Computed values

| Compound | System | Method | Remark | Carbon-13 contact hyperfine coupling [MHz] | Dipolar part of the ¹³C hyperfine interaction, (A∥ − A$_{iso}$)/2 [MHz] | Spin density integrated over the atom's Voronoi cell [electrons] |
|---|---|---|---|---|---|---|
| cubic diamond (C) | nearest-neighbor Mg$_\text{C}$–S$_\text{C}$ pair, charge -1, spin 1/2, about Cs symmetry, nucleus: C with 3 C at 1.47 to 1.52 Å and 1 Mg at 1.80 Å, 2.61 Å from the atom with the most spin | PBEsol on HSE06 geometries | this charge is never the stable one; probably depends on the cell's size | 21.3 | 2.11 | 0.026 |